Fe<sub>2</sub>InSi (space group P4/mmm) (AFM stacking of FM (100) layers) was studied in DFT-HSE06 (remark: doubtful: it includes the strain energy of another functional's geometry), where its ΔE relative to the FM-initialized calculation equals 42.23 meV per Fe atom. Within DFT-PBEsol, InAl3P3N (space group Pmm2) is found to have a computed minimum direct energy gap of 0.896 eV.